Crystal & Case & Theory & Remark & ¹⁷O QCC (C_Q) [MHz] \\
\hline
amorphous InGaZnO4 & O atom (bonded to 1 In and 2 Zn; to 1 In, 1 Ga and 2 Zn without the defect; 3.88 Å from the defect) at an O vacancy (charge 0; the missing O was bonded to 1 In, 1 Ga and 1 Zn; nearest metals In at 1.8 Å, Zn at 1.9 Å, Ga at 2.3 Å, In at 2.9 Å and In at 3.5 Å) & LAK on r2SCAN geometries & such values missed their lab check; a learned potential made the glass & -2.48 \\